Calculated properties

r2SCAN meta-GGA gives V2FeGaN (P4/mmm) a density of 6.875 g/cm³, a mean distance to the nearest neighbour of 2.091 Å, a lattice constant a of 3.911 Å, a lattice constant c of 3.813 Å and a mean distance from the V site to its 2 nearest neighbours of 1.955 Å.
r2SCAN meta-GGA gives trigonal N6VW5 (P3m1) a density of 12.68 g/cm³, a mean distance to the nearest neighbour of 1.955 Å, a lattice constant a of 2.921 Å, a lattice constant c of 18.68 Å and a mean distance from the V site to its 4 nearest neighbours of 1.867 Å.